First-principles data

## ordered Mg$_{0.25}$Cd$_{0.75}$S$_{0.25}$Te$_{0.75}$ (space group P3m1)
PET-MAD-S 1.6 (machine-learned potential) results
remark: without LO-TO splitting
highest phonon wavenumber at q = 0 (without LO–TO splitting): 284 1/cm

## AuNiPdTi (space group I-4m2)
EAM (force field) results
remark: without LO-TO splitting
highest phonon wavenumber at q = 0 (without LO–TO splitting): 242 1/cm

## Bi$_2$Zn$_2$Ba (space group P-3m1)
PET-OMat-S (machine-learned potential) results
remark: without LO-TO splitting
highest phonon wavenumber at q = 0 (without LO–TO splitting): 126 1/cm

## Mg2Cd3S3Se2 (space group R3m)
PET-MAD-S 1.6+D3(BJ) (machine-learned potential) results
remark: without LO-TO splitting
highest phonon wavenumber at q = 0 (without LO–TO splitting): 375 1/cm

## Al$_3$AuSc$_2$ (space group P6$_3$/mmc)
PBEsol results
remark: without LO-TO splitting
highest phonon wavenumber at q = 0 (without LO–TO splitting): 449 1/cm

## Co$_2$Fe$_7$ (space group P-3m1)
PBEsol results
remark: without LO-TO splitting
highest phonon wavenumber at q = 0 (without LO–TO splitting): 303 1/cm

## SrPS$_4$ (space group P-1)
PBEsol results
remark: without LO-TO splitting
highest phonon wavenumber at q = 0 (without LO–TO splitting): 608 1/cm

## V2Se3 (space group P21/m)
PET-OMat-S (machine-learned potential) results
remark: without LO-TO splitting
highest phonon wavenumber at q = 0 (without LO–TO splitting): 338 1/cm

## FeCo2Pt3Ni2 (space group P4mm)
SevenNet-0 (machine-learned potential) results
remark: without LO-TO splitting
highest phonon wavenumber at q = 0 (without LO–TO splitting): 256 1/cm

## Ti6Pb2O (space group P-3m1)
PBEsol results
remark: without LO-TO splitting
highest phonon wavenumber at q = 0 (without LO–TO splitting): 509 1/cm

## VZnO$_3$ (space group P-1)
PBEsol results
remark: without LO-TO splitting
highest phonon wavenumber at q = 0 (without LO–TO splitting): 852 1/cm

## SnGa$_3$Pd (space group P2$_1$/m)
PBEsol results
remark: without LO-TO splitting
highest phonon wavenumber at q = 0 (without LO–TO splitting): 221 1/cm

## Zn$_2$WTi$_5$ (space group I4/mmm)
PBEsol results
remark: without LO-TO splitting
highest phonon wavenumber at q = 0 (without LO–TO splitting): 262 1/cm

## GaAlSeS (space group P-3m1)
rVV10 results
remark: without LO-TO splitting
highest phonon wavenumber at q = 0 (without LO–TO splitting): 408 1/cm

## MoNiCu (space group P-6m2)
SevenNet-0 (machine-learned potential) results
remark: without LO-TO splitting
highest phonon wavenumber at q = 0 (without LO–TO splitting): 236 1/cm

## Ga$_2$Sc$_2$La (space group I4/mmm)
PBEsol results
remark: without LO-TO splitting
highest phonon wavenumber at q = 0 (without LO–TO splitting): 236 1/cm

## Co$_4$NbTi$_5$ (space group P4/mmm)
PET-OMat-S (machine-learned potential) results
remark: without LO-TO splitting
highest phonon wavenumber at q = 0 (without LO–TO splitting): 311 1/cm

## La$_2$Mg$_5$Ca (space group I4/mmm)
PBEsol results
remark: without LO-TO splitting
highest phonon wavenumber at q = 0 (without LO–TO splitting): 223 1/cm

## VZr$_3$Se$_8$ (space group R-3m)
rVV10 results
remark: without LO-TO splitting
highest phonon wavenumber at q = 0 (without LO–TO splitting): 250 1/cm

## Pd$_3$Tl$_2$Se$_4$ (space group Fmmm)
PET-OMat-S (machine-learned potential) results
remark: without LO-TO splitting
highest phonon wavenumber at q = 0 (without LO–TO splitting): 241 1/cm

## InAu$_5$ (space group P2/m)
SevenNet-0 (machine-learned potential) results
remark: without LO-TO splitting
highest phonon wavenumber at q = 0 (without LO–TO splitting): 107 1/cm

## Ag3GeS4 (space group Pmn21)
PBEsol results
remark: without LO-TO splitting
highest phonon wavenumber at q = 0 (without LO–TO splitting): 356 1/cm

## Zn5SSe2Te2 (space group Cm)
PBEsol results
remark: without LO-TO splitting
highest phonon wavenumber at q = 0 (without LO–TO splitting): 296 1/cm

## Al$_3$Cu$_7$ (space group C2/m)
PBEsol results
remark: without LO-TO splitting
highest phonon wavenumber at q = 0 (without LO–TO splitting): 326 1/cm

## SnPdS (space group Pca2$_1$)
PET-MAD-S 1.6 (machine-learned potential) results
remark: without LO-TO splitting
highest phonon wavenumber at q = 0 (without LO–TO splitting): 303 1/cm

## In2Ga2AsSb3 (space group P3m1)
MACE-MPA-0 (machine-learned potential) results
remark: without LO-TO splitting
highest phonon wavenumber at q = 0 (without LO–TO splitting): 210 1/cm

## IrTiHf$_2$O$_8$ (space group Cmm2)
SevenNet-0 (machine-learned potential) results
remark: without LO-TO splitting
highest phonon wavenumber at q = 0 (without LO–TO splitting): 727 1/cm

## InZnSr$_4$ (space group P4/mmm)
SevenNet-0 (machine-learned potential) results
remark: without LO-TO splitting
highest phonon wavenumber at q = 0 (without LO–TO splitting): 91 1/cm

## Sr2CaAg6 (space group P6/mmm)
PET-OMAD-S (machine-learned potential) results
remark: without LO-TO splitting
highest phonon wavenumber at q = 0 (without LO–TO splitting): 166 1/cm

## NiCo$_2$TiSi$_2$ (space group P2$_1$/m)
PBEsol results
remark: without LO-TO splitting
highest phonon wavenumber at q = 0 (without LO–TO splitting): 454 1/cm

## Ni$_2$CoMn (space group I4/mmm)
MEAM (force field) results
remark: without LO-TO splitting
highest phonon wavenumber at q = 0 (without LO–TO splitting): 292 1/cm

## AgScAs$_2$ (space group P4/nmm)
PET-OMat-S (machine-learned potential) results
remark: without LO-TO splitting
highest phonon wavenumber at q = 0 (without LO–TO splitting): 201 1/cm